First-principles data

crystal & symmetry & theory & remark & calculated E$_g$ (direct) [eV] \\
\hline
trigonal CdZn$_5$Se$_3$Te$_3$ & P3m1, #156 & SG4 & doubtful: the gap is so narrow that the bands may be crossed or inverted & 0.040 \\
monoclinic Pb$_2$Sn$_2$HgS$_5$ & Cm, #8 & PBEsol & - & 0.384 \\